Simulation summary

crystal, space group, case, method, WF [eV]
(10-10) Ti5Si3B surface, P6_3/mcm, -, r²SCAN, 4.64
(114) Lu3CoC4 surface, Immm, -, r²SCAN, 3.10
(71-1) HfZr4N surface, C2/c, -, r²SCAN, 3.31
MgPt2Ga2, Pmmn, (011) surface, r²SCAN, 3.91
(11-20) CaCu5-type SrCu5 surface, -, -, r²SCAN, 3.65
Zr3AsO, Cmcm, (132) surface, r²SCAN, 3.32
(0001) La3Ir2 surface, R-3, -, PBEsol, 2.72
(310) Cr3Ir7 surface, C2/m, -, r²SCAN, 4.76